First-principles data

Compound	Space group	Theory	σ<sub>abs</sub>/V for a small spherical nanoparticle in water at λ = 400–700 nm [μm²/μm³]	σ<sub>abs</sub>/V for a small spherical nanoparticle in water at λ = 700–1350 nm [μm²/μm³]
tetragonal V<sub>2</sub>Ru<sub>3</sub>Zn	#123	r²SCAN	6.6	2.2
monoclinic SrPt<sub>2</sub>SnBi	#11	r2SCAN+rVV10	24	5.3
Pd8Bi2Sb	Immm	r²SCAN	19	5.2
cubic Ta<sub>6</sub>IrSn	#200	r²SCAN	11	3.0